Formula & Space group & Theory & Result \\
\hline
La$_3$PdAu$_3$ & No. 44 & r²SCAN & field gradient Vzz (Pd) 12.0 ×10²¹ V/m²; field gradient's asymmetry (Pd) 0.25; quadrupole coupling size (Pd) 191 MHz; highest NQR line (Pd) 56.5 MHz \\
CaYPd$_4$In$_2$ & No. 187 & r²SCAN & mean Bader charge (Ca) 1.40 e; mean Bader charge (Y) 1.78 e; mean Bader charge (Pd) -0.94 e; mean Bader charge (In) 0.30 e \\
Li$_2$FeCl$_4$ & No. 65 & r2SCAN+U & nearest neighbours (Fe–Cl) 2.45 Å; nearest neighbours (Li–Cl) 2.54 Å \\
CuNiF6 & R-3 & r2SCAN+U & hole mass (in the ab plane) 12 m_e; hole mass (along c) 7.5 m_e \\
Ba3InCl3F6 & P63/m & r²SCAN & bulk modulus 48 GPa \\
Na$_3$SmY$_2$S$_6$ & No. 12 & r²SCAN & energy of formation -2.13 eV per atom \\
MnAl$_2$(PO$_4$)$_2$(OH)$_2$·8H$_2$O & No. 2 & r2SCAN+U shifted to the HSE06 gap & refractive index at 589 nm (at 38° from c) 1.55; refractive index at 589 nm (at 51° from a) 1.55; refractive index at 589 nm (at 42° from a) 1.57 \\
BaSb2 & Pc & r2SCAN+rVV10 & energy above hull 48 meV/atom; cohesive energy 3.46 eV/atom; density 5.74 g/cm³; formation energy with spin-orbit coupling -0.858 eV/atom \\
MgScInTe3 & Cmcm & r2SCAN+rVV10 & bulk over shear modulus 2.61; longitudinal sound speed 2.89 km/s; transverse sound speed 1.45 km/s; mean sound speed 1.63 km/s; Debye temperature 156 K; minimum lattice thermal conductivity 0.33 W/(m K) \\
NiThI & No. 12 & r2SCAN+rVV10 & plasma frequency 1.72 eV; rms Fermi velocity 2.82 ×10⁵ m/s; resistivity times mean free path 47.6 ×10⁻¹⁶ Ω m²; lowest plasma frequency 0.27 eV; highest plasma frequency 2.42 eV; resistivity times mean free path along best axis 25.3 ×10⁻¹⁶ Ω m² \\
Sc$_6$Zn$_5$Sn & No. 65 & r²SCAN & elastic constant (C44) 71.0 GPa; elastic constant (C55) 75.7 GPa; elastic constant (C66) 17.6 GPa \\
Mg$_8$Ga$_2$Sn & No. 12 & r²SCAN & nearest neighbours (Mg–Ga) 2.73 Å; nearest neighbours (Mg–Sn) 2.98 Å \\
Pd2Zn & I4/mmm & r²SCAN & states at the Fermi level 0.30 per eV per atom \\
Fr3IO5 & Cmcm & r²SCAN & energy above hull 0.0 meV/atom; density 6.89 g/cm³; formation energy with spin-orbit coupling -1.176 eV/atom \\
Rb$_3$AlO$_3$ & No. 12 & r²SCAN & elastic constant (C44) 14.9 GPa; elastic constant (C55) 27.8 GPa; elastic constant (C66) 10.6 GPa; elastic constant (C15) -2.6 GPa; elastic constant (C25) -0.9 GPa; elastic constant (C35) 5.4 GPa \\
double perovskite Ca$_2$ScNbO$_6$ & - & r²SCAN & distance to the next valence band 0.00 eV \\
In$_2$Te$_3$ & No. 12 & r2SCAN+rVV10 & bulk modulus 30 GPa \\
CsK2LaV2O8 & P21/m & r²SCAN & calculated band gap 4.14 eV \\
La6As5Se & C2/m & r2SCAN+rVV10 & permittivity at 633 nm (ε1) 9.5; permittivity at 633 nm (ε2) 7.6 \\
Sc$_9$C$_2$Bi$_3$ & No. 164 & r²SCAN & states at the Fermi level 0.72 per eV per atom \\
BaYMn4P4 & P4/mmm & r²SCAN & shear modulus 42.6 GPa; Young's modulus 104 GPa; Poisson ratio 0.22; density 5.14 g/cm³; hydrostatic bulk modulus 59.0 GPa; universal anisotropy index 0.44 \\
AgPtF$_5$ & No. 15 & r²SCAN & electron mass (along c) 0.59 m_e; electron mass (normal to the bc plane) 4.5 m_e; electron mass (along b) 11 m_e \\
Cu6Zn5Ga & Cmmm & r²SCAN & states at the Fermi level 0.22 per eV per atom \\
CaMgPb & No. 62 & r²SCAN & interband ε2 (3 eV) 18; interband ε2 (5 eV) 5.6 \\
Na$_3$Sc$_3$ZrSe$_8$ & No. 166 & r2SCAN shifted to the HSE06 gap & refractive index at long wavelengths 2.59; electronic permittivity 6.70; refractive index at 589 nm 2.98; birefringence at long wavelengths 0.295; birefringence at 589 nm 0.573; onset of direct absorption at 1 per μm 2.01 eV \\
Hf4RuZn3 & P4/mmm & r²SCAN & resistivity times mean free path along worst axis 38.1 ×10⁻¹⁶ Ω m² \\
LiH$_3$F$_4$ & No. 167 & r²SCAN & mean Bader basin volume (Li) 3.1 Å³; mean Bader basin volume (H) 0.8 Å³; mean Bader basin volume (F) 14.8 Å³ \\
C4H7NO2S & P212121 & r2SCAN+rVV10 & gap slope with pressure 28.3 meV/GPa; calculated gap slope with log volume -0.54 eV; calculated least direct gap slope with log volume 0.69 eV; hydrostatic bulk modulus 19.1 GPa \\
Ba2Pb(AsO4)2 & R-3m & r²SCAN & electrons per atom (filled shells, Ba 5p) 5.9; band centre from the valence band top (filled shells, Ba 5p) -10.47 eV; electrons per atom (filled shells, Pb 6s) 1.9; band centre from the valence band top (filled shells, Pb 6s) -5.20 eV; electrons per atom (filled shells, Pb 6p) 0.8; band centre from the valence band top (filled shells, Pb 6p) -2.51 eV \\
Sr$_3$CaSb$_2$S & No. 71 & r²SCAN & r2SCAN gap without the coupling 1.18 eV \\
Mn$_3$(PO$_4$)$_2$ & No. 14 & r2SCAN+U shifted to the HSE06 gap & refractive index at 589 nm (at 40° from a) 1.68; refractive index at 589 nm (along b) 1.71; refractive index at 589 nm (at 40° from c) 1.71 \\
C$_{13}$H$_{11}$BrO$_2$S & No. 2 & r2SCAN+rVV10 & field gradient Vzz (S) -18.7 ×10²¹ V/m²; field gradient's asymmetry (S) 0.20; quadrupole coupling size (S) 31.3 MHz; highest NQR line (S) 15.8 MHz; field gradient Vzz (Br) 73.5 ×10²¹ V/m²; field gradient's asymmetry (Br) 0.10 \\